With rev-vdW-DF2, we obtain for CH3NCH2 adsorbed on Mo(111) (remark: this method missed its lab check) an adsorption energy E_ads (negative = bound) of -2.32 eV and a ΔE_form with CH₄, NH₃ and H₂ gases as the energy reference of 0.79 eV. With rev-vdW-DF2, we obtain for N2 adsorbed on Si-terminated CoSi2(111) (remark: this method missed its lab check) an adsorption energy E_ads (negative = bound) of -0.09 eV and a formation energy relative to NH₃(g) and H₂(g) of 1.59 eV. Calculations on hydroxylated α-Al₂O₃(0001) (15.3 bridging OH per nm²) with adsorbed WCl₅ (coverage 0.73 × 10¹⁴ cm⁻², molecular state) with r2SCAN+rVV10 (remark: not checked against measurements; at best metastable, as a reacted form is lower in r2SCAN+rVV10; a bond of the surface opens) yield an adsorption energy (negative if bound) of -1.29 eV. Calculations on benzotriazole adsorbed on Si(100)-(2×1), with one H on each dimer atom (coverage 0.85 per nm², intact) with HSE06-D3//r2SCAN+rVV10 (remark: not checked against measurements) yield an adsorption energy (negative if bound) of -0.51 eV.